formula & symmetry & method & minimum optical phonon frequency ω_min at the Γ point (imaginary modes negative) [cm^-1] \\
\hline
AsMoPTa & No. 44 & PET-OMat-S (machine-learned potential) & 124.6 \\
Ce2Ni4InSi3 & P-4m2 & SevenNet-l3i5 (machine-learned potential) & 49.07 \\
ordered Ga₀.₅Al₀.₅P₀.₅Sb₀.₅ & No. 156 & DFT-r2SCAN & 60.48 \\
Bi₂NbSi₂Zr & No. 99 & DFT-PBEsol & 87.97 \\